crystal & space group & case & method & remark & result \\
\hline
B19′ PdTi & - & - & optB86b-vdW & doubtful: it includes the strain energy of another functional's geometry & heat of formation -0.55 eV/atom \\
triclinic Ge$_{2}$Na$_{2}$O$_{7}$Zr & P$\bar{1}$ & N$_\text{O}$ center (site 4 of 7), 1 in 14 & PBEsol & - & ΔE$_{sub}$ 5.06 eV \\
monoclinic AgGaSTe & Cc & - & PBEsol & - & calculated largest E$_{g}$ near the Fermi energy 0.517 eV; calculated HOMO-LUMO gap 0.517 eV \\
monoclinic GeO$_{8}$SiSnZr & Pm & - & rigid-ion Morse (force field) & doubtful: the cell and its end members may not have kept one structure & alloy formation enthalpy from the P2/m parent compounds Sn$_{2}$GeSiO$_{8}$ and Zr$_{2}$GeSiO$_{8}$ 1.556 meV atom⁻¹ \\
orthorhombic barium vanadium sulfide(110) surface & C222$_{1}$ & 5.7 Å film & HSE06 & - & largest local spin magnetic moment μ$_{spin}$ 1.005 Bohr magnetons \\
Sn6SiO8 & F-43m & - & OFR2 & doubtful: it includes the strain energy of another functional's geometry & heat of formation -1.57 eV/atom \\
tetragonal Ba$_{3}$N$_{2}$NiO & P4/mmm & S$_\text{N}$ center, 1 in 8 & PBEsol & doubtful: the moment doesn't fit the electron count, so bands are partly filled on this k-mesh & density of states within about 0.4 eV of the Fermi energy 0.364 states/eV per atom; spin polarisation of the electronic states near the Fermi level 0.05 %; total spin moment m$_{s}$ of the cell 6.103 Bohr magnetons; largest local spin magnetic moment μ$_{spin}$ 0.875 Bohr magnetons \\
monoclinic Ca$_{2}$LaNbO$_{6}$ & Pc & - & GW (G₀W₀@r2SCAN) & - & calculated largest E$_{g}$ near the Fermi energy 5.584 eV; calculated HOMO-LUMO gap 5.584 eV \\
MnFe3Co & Imm2 & - & HSEsol & doubtful: the result may owe much to the strain of another method's geometry & total magnetic moment per atom 2.74 μB per atom \\
monoclinic In$_{4}$S$_{7}$Se & Cm & - & LDA & doubtful: the gap is so narrow that the bands may be crossed or inverted & calculated band gap 0.12 eV \\
La5FeAg2 & Pbam & (010) surface, 12.2 Å film & HSE06 & doubtful: it includes the strain energy of another functional's geometry & surface formation energy 0.60 J/m^2 \\
monoclinic C$_{5}$Ta$_{2}$Ti$_{4}$(110) surface & C2/m & 4.4 Å film & PBEsol & - & work function Φ 3.20 eV \\
MnBiS₂Br(100) surface & C2/m & 12.5 Å film & r2SCAN+rVV10 & not the ground state & total magnetic moment per atom 1.00 μB per atom \\
LuPtSi & Fdd2 & - & PBEsol & doubtful: it relaxed to a cell whose proportions differ from the given one's by over 8% & density of states within about 0.4 eV of the Fermi energy 0.570 states/eV per atom \\
rhombohedral Cd$_{5}$PbSe$_{6}$ & R3 & neutral Se$_\text{i}$ center, 24-atom cell, from the pure elements & HSE06 & - & defect formation energy 1.11 eV \\
hexagonal Cl$_{3}$CoK & P6$_{3}$/mmc & - & PBEsol & - & heat of formation -1.18 eV/atom \\
monoclinic Hf$_{4}$Se$_{10}$Zr & C2/m & isolated sheet, 1 layer & GW (G₀W₀@r2SCAN) & - & calculated smallest valence-to-conduction band gap at the same k-point 2.575 eV \\
orthorhombic O$_{7}$TaY$_{3}$ & C222$_{1}$ & - & LDA & doubtful: it includes the strain energy of another functional's geometry & heat of formation -3.98 eV/atom \\
indium monotelluride & - & neutral V$_\text{In}$ center in a sheet, 36-atom cell & HSE06 & - & calculated largest E$_{g}$ near the Fermi energy 1.240 eV; total spin moment m$_{s}$ of the cell 1 Bohr magnetons; largest local spin magnetic moment μ$_{spin}$ 0.081 Bohr magnetons \\
tetragonal Ba$_{2}$O$_{4}$Ta(001) surface & I4/mmm & 19.9 Å film & HISS & doubtful: it includes the strain energy of another functional's geometry & surface formation energy 0.28 J/m^2 \\
cubic Ca$_{3}$MgSr & Pm$\bar{3}$m & In$_\text{Mg}$ center, 1 in 6 & r2SCAN+rVV10 & - & ΔE$_{sub}$ -1.28 eV \\
Y2Pd4GaSn3 & P-4m2 & - & r²SCAN & - & a 4.383 angstrom; unit-cell edge length c 10.82 angstrom \\
orthorhombic N$_{3}$Ti$_{5}$V & Cmmm & - & r²SCAN & doubtful: a missing or small moment may come from starting with too little spin, or none & density of states within about 0.4 eV of the Fermi energy 0.515 states/eV per atom \\
monoclinic Hf$_{14}$Si$_{9}$Sr & C2/m & middle pair & HISS & - & density of states within about 0.4 eV of the Fermi energy 0.387 states/eV per atom \\